Computed values

10-cation-layer free-standing (0001) slab of hexagonal wurtzite GaN (P63mc), nothing adsorbed on either face by r²SCAN+rVV10 (remark: not checked against measurements; the relaxation didn't fully converge) => mean cation–anion bond length in cation layer 1 (numbered from the positively polarized face) 1.947 angstrom, mean cation–anion bond length in cation layer 2 (numbered from the positively polarized face) 1.951 angstrom, mean cation–anion bond length in cation layer 3 (numbered from the positively polarized face) 1.947 angstrom, mean cation–anion bond length in cation layer 4 (numbered from the positively polarized face) 1.947 angstrom, mean cation–anion bond length in cation layer 5 (numbered from the positively polarized face) 1.946 angstrom, mean cation–anion bond length in cation layer 6 (numbered from the positively polarized face) 1.946 angstrom